Calculated properties

Y2ZnAl in Fm-3m
functional: PBEsol
atomic volume: 22.4 Å³ per atom

LuNbS4 in P2/c
functional: PBEsol
lowest q = 0 optical phonon frequency ν_opt (minus sign if imaginary): 61.67 1/cm